Simulation summary

With r²SCAN, we obtain for BiTh<sub>2</sub>TaO<sub>8</sub> (I-42m) a net magnetic moment of 0.00 μB/atom.
With r²SCAN, we obtain for Hf<sub>3</sub>In<sub>2</sub>N<sub>2</sub> (C2/m) a net magnetic moment of 0.00 μB/atom.
Calculations on lead(IV) oxide (Pbcn) with r²SCAN yield a shear modulus of 48 GPa and a Young's modulus of 129 GPa.
With HSE, we obtain for Tl<sub>2</sub>SnB<sub>6</sub>O<sub>12</sub> (R-3) a calculated band gap of 5.84 eV.
Calculations on Ni3In2Sb (Immm) with LDA yield a density of 9.06 g/cm³, an energy above competing phases of 50 meV/atom and a states at Fermi level of 0.65 per eV per atom.
Calculations on SrZn3O4 (Cmc21) with r2SCAN+rVV10 yield a density of 5.50 g/cm³, an energy above competing phases of 69 meV/atom and a cohesive energy of 4.25 eV/atom.
Calculations on the (100) surface of YbPtCu4 (F-43m) with r²SCAN yield a work function of 4.60 eV.
With G0W0 with spin-orbit coupling, we obtain for LiTlI<sub>4</sub> (I-4) a calculated band gap of 2.57 eV.
With r2SCAN+rVV10, we obtain for Ce<sub>6</sub>RuTe<sub>2</sub> (P-62m) a formation energy of -0.79 eV/atom.
With r²SCAN, we obtain for NaWO<sub>3</sub> (P4/mbm) a net magnetic moment of 0.00 μB/atom.
Calculations on CoNi<sub>3</sub>As<sub>4</sub> (Pmma) with r²SCAN yield a net magnetic moment of 0.00 μB/atom.
With HSE, we obtain for Sc<sub>2</sub>HfO<sub>5</sub> (Cmc2<sub>1</sub>) a calculated band gap of 6.50 eV.
Calculations on K<sub>2</sub>Sr<sub>14</sub>Ge<sub>3</sub>Te<sub>9</sub> (P1) with r2SCAN+rVV10 yield a density of 4.60 g/cm³, an energy above competing phases of 50 meV/atom and a cohesive energy of 3.74 eV/atom.
Calculations on Cs<sub>9</sub>Ag<sub>3</sub>As<sub>2</sub>I<sub>6</sub> (R-3m) with r2SCAN+rVV10 yield a density of 4.82 g/cm³, an energy above competing phases of 25 meV/atom and a cohesive energy of 2.79 eV/atom.
Calculations on Bi<sub>5</sub>Cu<sub>6</sub>Au(P<sub>2</sub>Se<sub>6</sub>)<sub>6</sub> (C2) with r2SCAN+D4 yield a net magnetic moment of 0.00 μB/atom.
With RPBE, we obtain for CaCoSi<sub>2</sub>(100) surface (P2<sub>1</sub>/m) (remark: on (100), N next to Ca, H to Ca and Si) a barrier to splitting gaseous NH3 in RPBE of 0.36 eV, a barrier to splitting adsorbed NH3 in RPBE of 0.99 eV and a transition-state energy for splitting NH3 in RPBE of 0.36 eV.
Calculations on Ba<sub>3</sub>Ti<sub>2</sub>Nb<sub>2</sub>O<sub>12</sub> (R3m) with HSE yield a net magnetic moment of 0.00 μB/atom.
With r²SCAN, we obtain for HfNiSi (Pnma) a shear modulus of 115 GPa and a Young's modulus of 286 GPa.
Calculations on TbNiB (P4/nmm) with r²SCAN yield a density of 7.98 g/cm³, an energy above competing phases of 86 meV/atom and a states at Fermi level of 0.53 per eV per atom.
Calculations on CoGaAl2 (P42/mnm) with r2SCAN+rVV10 yield a bulk modulus of 121 GPa.
Calculations on BaSrTa2O4N2 (Cmc21) with r2SCAN+rVV10 yield a density of 8.07 g/cm³, an energy above competing phases of 74 meV/atom and a cohesive energy of 6.85 eV/atom.
With r2SCAN+rVV10, we obtain for Ti<sub>2</sub>Ru<sub>4</sub>SnGe(110) surface (I4<sub>1</sub>/amd) a surface energy of 2.61 J/m2.
Calculations on AuGe16F31 (Pm) with r2SCAN+rVV10 yield a density of 4.30 g/cm³, an energy above competing phases of 60 meV/atom and a cohesive energy of 4.10 eV/atom.
With GW (G₀W₀@r2SCAN), we obtain for ordered MoTe<sub>1.5</sub>Se<sub>0.5</sub> (P-6m2) (start: r²SCAN) a calculated band gap of 0.58 eV.